The reaction O-[C3H9Si]* + Ru(acac)2(CO)2 → O-Ru(acac)(CO)2* + [C3H9Si]acac (Ru(acac)2(CO)2 = bis(acetylacetonato)dicarbonylruthenium) at a full inhibitor layer of (dimethylamino)trimethylsilane (bound by SiMe3(NMe2) + H* → SiC3H9* + C2H7N; 0.7 per nm²) on SiOCH model surface of methylated a-SiO₂ (2.8 Si-CH₃/nm², 1.4 OH/nm²) (A = 1.45 nm², P = 10 Pa) was studied in transition-state theory on optB88-vdW//r²SCAN+rVV10 (remark: not checked against measurements; one patch of a glass that a learned potential made; the slab may have a lower form; with estimated vibrations), where its base-10 logarithm of the unimolecular rate constant from the adsorbed state in s⁻¹ at 250 °C equals -21.2.
The reaction TiCl4 → TiCl3* + Cl* on amorphous Al₂O₃ film surface with an areal OH density of 7.2/nm² (A = 1.11 nm², P = 10 Pa) was studied in transition-state theory on optB88-vdW//r²SCAN+rVV10 (remark: r2SCAN+rVV10 missed its lab check on sticking probabilities; an unconfirmed saddle; one patch of a glass that a learned potential made; other bonds change too; the saddle may be that of another motion; the slab has a lower form; with estimated vibrations), where its base-10 logarithm of the unimolecular rate constant from the adsorbed state in s⁻¹ at 250 °C equals 8.5.
The reaction O-H* + Hf(NMe2)4 → O-Hf(NMe2)3* + HNMe2 (Hf(NMe2)4 = tetrakis(dimethylamido)hafnium) at a full inhibitor layer of 1,2,4-triazole (bound by triazole + OH* → C2H2N3* + H2O; 4.2 per nm²) on amorphous HfO₂ film surface with an areal OH density of 6.7/nm² (A = 1.19 nm², P = 10 Pa) was studied in transition-state theory on HSE06-D3(BJ)//r²SCAN+rVV10 (remark: not checked against measurements; one patch of a glass that a learned potential made; with estimated vibrations), where its base-10 logarithm of the unimolecular rate constant from the adsorbed state in s⁻¹ at 250 °C equals -1.2.
The reaction [C2H3O2]* + Zr(NMe2)4 → NMe2* + [C2H3O2]Zr(NMe2)3* (Zr(NMe2)4 = tetrakis(dimethylamido)zirconium) at a full inhibitor layer of acetic acid (bound by AcOH → C2H3O2* + ½ H2; 7.4 per nm²) on bare W(110) (1.48 nm² cell, gas at 10 Pa) was studied in transition-state theory on optB88-vdW//r²SCAN+rVV10 (remark: not checked against measurements; from a constrained structure, not a true saddle; with estimated vibrations), where its base-10 logarithm of the unimolecular rate constant from the adsorbed state in s⁻¹ at 250 °C equals -63.6.
The reaction Si-H* + Ru(tmm)(CO)3 → Si-Ru(CO)3(tmm·H)* (Ru(tmm)(CO)3 = tricarbonyl(trimethylenemethane)ruthenium) at a full inhibitor layer of butylphosphonic acid (bound by BuPO3H2 + H* → PC4H10O3* + H2; 5.1 per nm²) on Si(100)-2×1:H, with a single H on every dimer atom (A = 1.18 nm², P = 10 Pa) was studied in transition-state theory on HSE06-D3(BJ)//r²SCAN+rVV10 (remark: not checked against measurements; a surface atom is drawn up, over an unknown barrier; from a constrained structure, not a true saddle; its electronic state is in doubt; other bonds change too; with estimated vibrations), where its base-10 logarithm of the unimolecular rate constant from the adsorbed state in s⁻¹ at 250 °C equals -48.5.
Within transition-state theory on HSE06-D3(BJ)//r²SCAN+rVV10, the reaction HfCpCl3 → Hf(C5H5)Cl2* + Cl* (HfCpCl3 = trichloro(cyclopentadienyl)hafnium) on amorphous WO3 with 4.1 OH per nm² (a model of tungsten's native oxide) (1.46 nm² cell, gas at 10 Pa) (remark: r2SCAN+rVV10 missed its lab check on sticking probabilities; one patch of a glass that a learned potential made; with estimated vibrations) is found to have a base-10 logarithm of the unimolecular rate constant from the adsorbed state in s⁻¹ at 250 °C of -0.5.
Within transition-state theory on HSE06-D3(BJ)//r²SCAN+rVV10, the reaction EtSH → SEt* + H* (by S-H scission, opening one of the surface's Si-N bonds; EtSH = ethanethiol) on amorphous Si₃N₄, surface groups: 4.3 NH₂/nm² + 4.3 NH/nm² (A = 1.16 nm², P = 10 Pa) (remark: r2SCAN+rVV10 missed its lab check on sticking probabilities; its edge-sharing tetrahedra may be unusually reactive; one patch of a glass that a learned potential made; the slab has a lower form; with estimated vibrations) is found to have a base-10 logarithm of the unimolecular rate constant from the adsorbed state in s⁻¹ at 250 °C of 4.1.
Within transition-state theory on HSE06-D3(BJ)//r²SCAN+rVV10, the reaction O-H* + Ru(tmm)(CO)3 → O-Ru(CO)3(tmm·H)* (Ru(tmm)(CO)3 = tricarbonyl(trimethylenemethane)ruthenium) at a full inhibitor layer of butanal (bound by butanal + H* → C4H9O*; 3.0 per nm²) on m-ZrO₂(1̄11) hydroxylated with 4.5 bridging OH nm⁻² (A = 1.33 nm², P = 10 Pa) (remark: not checked against measurements; from a constrained structure, not a true saddle; the true top may be higher; with estimated vibrations) is found to have a base-10 logarithm of the unimolecular rate constant from the adsorbed state in s⁻¹ at 250 °C of -2.5.
The reaction O-H* + HfCp2Cl2 → O-Hf(C5H5)Cl2* + CpH (HfCp2Cl2 = dichlorobis(cyclopentadienyl)hafnium) on O-terminated TiN(111) with 1 ML O on the sites of the next N layer and H on 1/3 of the O atoms (A = 0.93 nm², P = 10 Pa) was studied in transition-state theory on rev-vdW-DF2//r²SCAN+rVV10 (remark: this method missed its lab check on sticking probabilities; a structure isn't fully relaxed; the path was followed in a higher electronic state; with estimated vibrations), where its base-10 logarithm of the unimolecular rate constant from the adsorbed state in s⁻¹ at 250 °C equals -4.4.
The reaction [CHO2]* + Ru(EtCp)2 → EtCp* + [CHO2]Ru(EtCp)* (Ru(EtCp)2 = bis(ethylcyclopentadienyl)ruthenium) at a full inhibitor layer of HCOOH (bound by HCOOH → CHO2* + ½ H2; 7.6 per nm²) on bare Ru(0001) surface (A = 1.57 nm², P = 10 Pa) was studied in transition-state theory on optB88-vdW//r²SCAN+rVV10 (remark: not checked against measurements; from a constrained structure, not a true saddle; its electronic state is in doubt; with estimated vibrations), where its base-10 logarithm of the unimolecular rate constant from the adsorbed state in s⁻¹ at 250 °C equals -33.1.
The reaction GaCl3 → GaCl2* + Cl* at a full inhibitor layer of (dimethylamino)trimethylsilane (bound by SiMe3(NMe2) → SiC5H14N* + ½ H2; 2.0 per nm²) on bare Mo(110) (1.54 nm² cell, gas at 10 Pa) was studied in transition-state theory on rev-vdW-DF2//r²SCAN+rVV10 (remark: not checked against measurements; a lower path may exist; from a constrained structure, not a true saddle; the inhibitors move aside, over an unknown barrier; the top may be a constrained point on the way into the layer; with estimated vibrations), where its base-10 logarithm of the unimolecular rate constant from the adsorbed state in s⁻¹ at 250 °C equals -3.8.
Within transition-state theory on optB88-vdW//r²SCAN+rVV10, the reaction O-[C3H9Si]* + Hf(NMe2)4 → O-Hf(NMe2)3* + [C3H9Si]NMe2 (Hf(NMe2)4 = tetrakis(dimethylamido)hafnium) at a full inhibitor layer of (dimethylamino)trimethylsilane (bound by SiMe3(NMe2) + H* → SiC3H9* + C2H7N; 2.5 per nm²) on disordered RuO₂ layer on Ru(0001), with 3.8 OH per nm² (a model of ruthenium's native oxide) (A = 1.57 nm², P = 10 Pa) (remark: not checked against measurements; a structure isn't fully relaxed; an upper limit; from a constrained structure, not a true saddle; its electronic state is in doubt; one patch of a glass that a learned potential made; the true top may be higher; with estimated vibrations) is found to have a base-10 logarithm of the unimolecular rate constant from the adsorbed state in s⁻¹ at 250 °C of -13.8.
Within transition-state theory on rev-vdW-DF2//r²SCAN+rVV10, the reaction Si2Cl6 → Si2Cl5* + Cl* at a full inhibitor layer of butanethiol (bound by BuSH → C4H9S* + ½ H2; 6.1 per nm²) on bare Cu(111) surface (A = 1.48 nm², P = 10 Pa) (remark: not checked against measurements; a surface atom is drawn up, over an unknown barrier; from a constrained structure, not a true saddle; its electronic state is in doubt; with estimated vibrations) is found to have a base-10 logarithm of the unimolecular rate constant from the adsorbed state in s⁻¹ at 400 °C of -25.1.
The reaction C3H9Si* + H2O → C3H10OSi + H* at a full inhibitor layer of (dimethylamino)trimethylsilane (bound by SiMe3(NMe2) + H* → SiC3H9* + C2H7N; 2.8 per nm²) on Cu₂O(100) slab with 5.6 bridge-bonded OH per nm² (native Cu oxide model) (A = 1.43 nm², P = 10 Pa) was studied in transition-state theory on optB88-vdW//r²SCAN+rVV10 (remark: r2SCAN+rVV10 missed its lab check on layers' densities and losses; with estimated vibrations), where its base-10 logarithm of the unimolecular rate constant from the adsorbed state in s⁻¹ at 250 °C equals 2.4.
Within transition-state theory on HSE06-D3(BJ)//r²SCAN+rVV10, the reaction Ru(tmm)(CO)3 → Ru(tmm)(CO)2* + CO (Ru(tmm)(CO)3 = tricarbonyl(trimethylenemethane)ruthenium) at a full inhibitor layer of ethanol (bound by EtOH + OH* → C2H5O* + H2O; 4.1 per nm²), less one molecule per cell, on amorphous TiO2 with 4.1 OH per nm² (1.46 nm² cell, gas at 10 Pa) (remark: not checked against measurements; an unconfirmed saddle; one patch of a glass that a learned potential made; with estimated vibrations) is found to have a base-10 logarithm of the unimolecular rate constant from the adsorbed state in s⁻¹ at 250 °C of -3.4.
The reaction [C5H4N]* + Ru(tmm)(CO)3 → [C5H4N]Ru(tmm)(CO)2* + CO (Ru(tmm)(CO)3 = tricarbonyl(trimethylenemethane)ruthenium) at a full inhibitor layer of pyridine (bound by pyridine → C5H4N* + H*; 3.8 per nm²) on bare C54-phase TiSi₂(001) (A = 1.57 nm², P = 10 Pa) was studied in transition-state theory on rev-vdW-DF2//r²SCAN+rVV10 (remark: not checked against measurements; from a constrained structure, not a true saddle; the slab has a lower form; with estimated vibrations), where its base-10 logarithm of the unimolecular rate constant from the adsorbed state in s⁻¹ at 250 °C equals -28.2.